{"compound": "amorphous InGaZnO4", "system": "O atom (bonded to 1 In, 1 Ga and 2 Zn; 2.74 Å from the defect) at interstitial H (charge -1; as H on metal; nearest metals Zn at 1.7 Å, Zn at 1.8 Å, In at 2.2 Å, Zn at 2.5 Å and In at 3.2 Å)", "method": "r2SCAN", "remark": "not checked against measurements; a learned potential made the glass; usually not the lowest form at this charge; without the cell's charged background, about 0.2 eV higher per unit of positive charge; with the core hole its sign may differ", "initial-state ΔBE(O 1s) vs. the O mean in the defect-free film [eV]": 0.74, "initial-state O 1s core-level binding energy shift relative to the same atom in the defect-free structure [eV]": 0.03}